Simulation summary

Compound & Space group & Functional & Magnetization M [Bohr magnetons per atom] \\
\hline
LaMg4Ag2 & I4/mmm & DFT (r2SCAN) & 0.0 \\